Calculated properties

HSE06 ΔSCF predicts that a Hf atom (bonded to 6 O at 2.00 to 2.44 Å and 1 Hf at 3.60 Å; 1.9 Å from the defect's centre; 3.7 Å into the amorphous HfO2 from the interface) at an O vacancy (charge 0; 4.1 Å into the amorphous HfO2 from the interface) in a stack of bilayer of a-HfO2 on top of a-Al2O3 (remark: atoms' shifts narrowly missed their lab check; one small model of the interface; the frozen core made Hf's shifts 21% too large in test molecules) has a Hf 4f chemical shift from the average binding energy in the bulk-like region of the amorphous HfO2 in the absence of the defect of -0.90 eV.

r2SCAN ΔSCF on HSE06 geometries gives a Hf atom (bonded to 5 O at 1.94 to 2.32 Å and 1 Zr at 3.38 Å; 1.8 Å from the defect's centre; 1.5 Å into the orthorhombic Hf0.5Zr0.5O2 from the interface) at an O vacancy (charge -2; 1.8 Å into the orthorhombic Hf0.5Zr0.5O2 from the interface) in a stack of orthorhombic Hf0.5Zr0.5O2(100)/amorphous SiO2 stack (remark: atoms' shifts narrowly missed their lab check; one small model of the interface; the alloy is an ordered stand-in; the frozen core made Hf's shifts 21% too large in test molecules) a Hf 4f binding energy shift with respect to the same atom without the defect of -1.91 eV.

HSE06 ΔSCF on r2SCAN geometries predicts that a Sn_Hf-F_O pair in m-HfO2 (charge -1, on the O site with 3 Hf at 2.04 to 2.14 Å, atom: Hf with 6 O at 2.04 to 2.22 Å and 1 F at 2.19 Å, 2.2 Å from the defect) (remark: such values missed their lab check, which had only other elements; the frozen core may make Hf's shifts 10 to 20% too large) has a change in hafnium 4f binding energy from its perfect-crystal value of -0.05 eV.

HSE06 ΔSCF gives a Hf atom (bonded to 5 O at 1.89 to 2.20 Å; 1.3 Å into the monoclinic HfO2 from the interface) in a stack of amorphous SiO2 with a monoclinic HfO2(001) overlayer (remark: atoms' shifts narrowly missed their lab check; one small model of the interface; the frozen core made Hf's shifts 21% too large in test molecules) a Hf 4f core-level shift relative to the mean binding energy inside the monoclinic HfO2 of 0.02 eV.